Simulation summary

a Ge dangling bond (backed by two Ge and one O) near the interface of HfO2 on Ge(001) (0.4 Å into the Ge from interface 2, the lower (001) face of Ge against HfO2, total charge -1, reaction: Ge-H + H in a bond of the channel → bare Ge + H2) was studied in HSE06 hybrid DFT (remark: one path at one site in one model; the bonds that change differ from those named; may include a change elsewhere in the stack; the reactants have a lower arrangement; not checked against measurements), where its energy of the initial state relative to the neutral dangling bond alone, H2 in the gas and an electron at the conduction edge of Ge equals 0.42 eV.

the reaction Ru(cymene)(tmm)* → Ru(cymene)* + tmm* on Ru(0001) precovered with 5.0 O per nm² (1.59 nm² cell, cymene: p-cymene, tmm: trimethylenemethane) was studied in harmonic transition-state theory on optB88-vdW//rev-vdW-DF2 (remark: the same calculation in rev-vdW-DF2 missed its lab check on clean surfaces' barriers; the path may rise further; only an estimate, as no saddle converged; may be too fast, as any rise to the separated fragments isn't counted), where its log₁₀ of the forward rate constant kf (s⁻¹) at 200 °C equals -0.1, its log₁₀ of the forward rate constant kf (s⁻¹) at 300 °C equals 2.2 and its log₁₀ of the forward rate constant kf (s⁻¹) at 400 °C equals 3.9.

The C_O–Ti_Hf complex in hafnium oxide (HfO2) (space group Pca2_1) (charge +1, spin 1/2, on the O site with 3 Hf at a mean 2.10 Å, about C1 symmetry, nucleus: Ti with 6 O at 1.92 to 2.20 Å and 1 C at 1.94 Å, part of the defect, 1.94 Å from the atom with the most spin) was studied in HSE06 hybrid DFT (remark: transition-metal guests' couplings missed their lab check; this charge is never the stable one; much of the isotropic part may be the PAW potential's error; the electron may be partly the host's own; the orbital term is left out, and may be large), where its principal titanium-47 hyperfine parameter closest to zero equals -2.32 MHz, its ⁴⁷Ti hyperfine matrix eigenvalue with the second-largest absolute value equals 7.72 MHz, its ⁴⁷Ti hyperfine matrix eigenvalue with the largest absolute value equals 9.82 MHz and its core-polarization contribution to the ⁴⁷Ti isotropic hyperfine coupling equals 5.84 MHz.

The W_Hf–O_i complex in HZO (HfZrO4) (space group Pc) (polar orthorhombic phase, Hf and Zr in alternate (001) planes, charge -1, spin 1/2, about C1 symmetry, nucleus: O with 1 W at 2.10 Å, 2 Zr at 2.22 to 2.38 Å and 1 Hf at 2.31 Å, 2.1 Å from the atom with the most spin) was studied in HSE06 hybrid DFT, where its ¹⁷O A_iso equals 0.58 MHz, its uniaxial hyperfine constant b of the oxygen-17 nucleus (A∥ = a + 2b) equals -5.28 MHz, its Voronoi spin population of the atom equals 0.044 electrons and its local p-channel spin population (PAW-sphere projection) equals 0.012 electrons.